Simulation summary

beta-yttrium fluoride, (101) face by r2SCAN -> valence band maximum below the vacuum level 9.2 eV
TaRu3 (Pm-3m) by r2SCAN -> K0 300 GPa
Tc₂WZr (Fm3̄m) by r²SCAN+DMFT at 600 K with a fixed double counting, paramagnetic -> paramagnetic DMFT band gap 0.0 eV, mass renormalisation factor within DMFT 1.05, DMFT local moment μ_loc (instantaneous) 1.627 μB, long-time local moment from DMFT 0.00 μB
(C₄H₆O₄)(CH₄ON₂) (P1̄) by diffusion Monte Carlo on cohesion (with LDA's fixed nodes, against r²SCAN+rVV10) -> DMC correction to E_coh -0.04 eV per atom